Simulation summary

| Formula | Symmetry | Case | Functional | Remark | Result |
|---|---|---|---|---|---|
| monoclinic SnGeSeTe | Pm | - | rev-vdW-DF2 | - | shortest distance from Te to its first shell of neighbours 2.752 Å; longest distance from Te to its first shell of neighbours 3.514 Å |
| monoclinic AuNaTe₄ | P2/c | - | r²SCAN | - | shortest distance from Te to its first shell of neighbours 2.670 Å; longest distance from Te to its first shell of neighbours 2.771 Å |
| monoclinic Hg₂ZnTe₃ | C2 | - | PBE | - | shortest distance from Te to its first shell of neighbours 2.685 Å; longest distance from Te to its first shell of neighbours 2.765 Å |
| Mn2SeTe | Cm | - | PBEsol | - | shortest distance from Te to its first shell of neighbours 2.640 Å; longest distance from Te to its first shell of neighbours 2.674 Å |
| InVTe4 | P2/m | - | PBE+D3(BJ) | - | shortest distance from Te to its first shell of neighbours 2.658 Å; longest distance from Te to its first shell of neighbours 2.964 Å |
| BiSbSeTe2 | Cm | - | r2SCAN+D3(BJ) | - | shortest distance from Te to its first shell of neighbours 2.974 Å; longest distance from Te to its first shell of neighbours 3.197 Å |
| monoclinic ordered SnS₀.₅Te₀.₅ | Cm | - | PBEsol | - | shortest distance from Te to its first shell of neighbours 3.110 Å; longest distance from Te to its first shell of neighbours 3.126 Å |
| monoclinic Sn₃Sb₂Te₆ | C2/m | - | PBEsol | - | shortest distance from Te to its first shell of neighbours 2.989 Å; longest distance from Te to its first shell of neighbours 3.174 Å |
| monoclinic MoTe₂ | - | - | PBE+D3(BJ) | - | shortest distance from Te to its first shell of neighbours 2.701 Å; longest distance from Te to its first shell of neighbours 2.804 Å |
| AlPS2Te2 | C2 | - | PBE+D3(BJ) | - | shortest distance from Te to its first shell of neighbours 2.469 Å; longest distance from Te to its first shell of neighbours 2.608 Å |
| monoclinic PbCd₃Se₂Te₂ | Pm | - | PBE | - | shortest distance from Te to its first shell of neighbours 2.807 Å; longest distance from Te to its first shell of neighbours 3.132 Å |
| InTe | C2/m | - | PBE+D3(BJ) | - | shortest distance from Te to its first shell of neighbours 2.905 Å; longest distance from Te to its first shell of neighbours 2.930 Å |
| monoclinic GeBiSbTe₄ | P2/m | - | PBE | - | shortest distance from Te to its first shell of neighbours 2.960 Å; longest distance from Te to its first shell of neighbours 3.369 Å |
| monoclinic PdPTe | Cm | - | LDA | - | shortest distance from Te to its first shell of neighbours 2.629 Å; longest distance from Te to its first shell of neighbours 2.783 Å |
| monoclinic ordered WS₁.₇₅Te₀.₂₅ | Cm | - | PBE+D3(BJ) | - | shortest distance from Te to its first shell of neighbours 2.707 Å; longest distance from Te to its first shell of neighbours 2.709 Å |
| Ga4TeSe3 | P2/m | - | r2SCAN+D3(BJ) | - | shortest distance from Te to its first shell of neighbours 2.616 Å; longest distance from Te to its first shell of neighbours 2.633 Å |
| monoclinic ordered MoS₀.₂₅Te₁.₇₅ | Cm | - | rev-vdW-DF2 | - | shortest distance from Te to its first shell of neighbours 2.719 Å; longest distance from Te to its first shell of neighbours 2.754 Å |
| W3MoTe8 | Pm | - | PBE+D3(BJ) | - | shortest distance from Te to its first shell of neighbours 2.706 Å; longest distance from Te to its first shell of neighbours 2.816 Å |
| monoclinic Sn₄S₂SeTe | C2/m | - | r²SCAN | - | shortest distance from Te to its first shell of neighbours 3.091 Å; longest distance from Te to its first shell of neighbours 3.133 Å |
| In3GaTe2Se2 | Cm | - | PBE+D3(BJ) | - | shortest distance from Te to its first shell of neighbours 2.691 Å; longest distance from Te to its first shell of neighbours 2.839 Å |
| HfPtS₂Te₂ | - | two-dimensional crystal, uniaxial strain of +1% in the sheet plane, transverse to the shortest primitive vector | PBEsol | doubtful | shortest distance from Te to its first shell of neighbours 2.638 Å |
| HgZn5Te6 | Cm | - | r²SCAN | - | shortest distance from Te to its first shell of neighbours 2.632 Å; longest distance from Te to its first shell of neighbours 2.818 Å |
| monoclinic MgCdZn₂Te₄ | Cm | - | PBE | - | shortest distance from Te to its first shell of neighbours 2.679 Å; longest distance from Te to its first shell of neighbours 2.856 Å |
| SnGeSb2Te5 | Cm | - | r²SCAN | - | shortest distance from Te to its first shell of neighbours 2.722 Å; longest distance from Te to its first shell of neighbours 3.465 Å |
| TeMoO₆ | - | two-dimensional crystal | PBEsol | doubtful | shortest distance from Te to its first shell of neighbours 1.764 Å |
| W4Se7Te | Pm | - | r2SCAN+D3(BJ) | - | shortest distance from Te to its first shell of neighbours 2.703 Å; longest distance from Te to its first shell of neighbours 2.706 Å |
| monoclinic Zr₃TiO₆Te₂ | Pm | - | r²SCAN | - | shortest distance from Te to its first shell of neighbours 2.717 Å; longest distance from Te to its first shell of neighbours 2.899 Å |